## InAg (C2/m, no. 12), (100)-oriented surface, slab thickness = 7.3 Å
DFT (PBE) results
remark: doubtful
density of states within about 0.2 eV of the Fermi level: 0.428 states/eV per atom

## chalcopyrite GaCuSe2 (I-42d, no. 122), (110)-oriented surface, slab thickness = 7.9 Å
DFT (PBEsol) results
surface energy: 0.43 J/m2

## ordered CdS0.75Te0.25 (Pmm2, no. 25)
DFT (PBEsol) results
remark: doubtful
hole mass (harmonic mean over directions): 0.197 m_e

## PtLaGe (I4_1md, no. 109), (110)-oriented surface, slab thickness = 6.1 Å
DFT (r2SCAN) results
density of states within about 0.2 eV of the Fermi level: 0.637 states/eV per atom

## WHfO4 (Cmmm, no. 65)
DFT (r2SCAN) results
density of states within about 0.2 eV of the Fermi level: 0.692 states/eV per atom

## MoSTe (P6_3mc, no. 186), two-dimensional crystal, number of layers: 1
DFT (r2SCAN) results
remark: doubtful
electron affinity: 3.30 eV

## ordered Cd0.75Hg0.25Te (Cm, no. 8), (010)-oriented surface, slab thickness = 6.9 Å
DFT (PBEsol) results
mean distance to the nearest neighbour: 2.768 Å
distance between the film's outermost nuclei: 5.006 Å
shortest distance between two atoms: 2.746 Å

## Ni2Si (Pnma, no. 62), aluminum at the silicon position, doped with 25% aluminum
DFT (PBE) results
density of states within about 0.4 eV of the Fermi level: 0.439 states/eV per atom

## ZrN (P6_3/mmc, no. 194), (10-10)-oriented surface, slab thickness = 8.2 Å
DFT (LDA) results
remark: doubtful: it includes the strain energy of another functional's geometry
surface energy: 2.01 J/m2

## GaAl4Sb5 (R3m)
DFT (PBEsol) results
electron effective mass: 0.07 m_e

## BaSr2CdFe2O6 (Cm)
DFT (PBE) results
density: 5.777 g/cm³
mean distance to the nearest neighbour: 2.125 Å
lattice constant a: 9.279 Å
lattice constant b: 5.800 Å
lattice constant c: 6.823 Å
β of the conventional cell: 97.86 °

## Sn3Ge8C (Pm, no. 6), neutral tin vacancy defect (next to 2 Ge and 2 Sn), 24-atom supercell
vdW-DF-C09 results
density of states within about 0.4 eV of the Fermi level: 0.243 states/eV per atom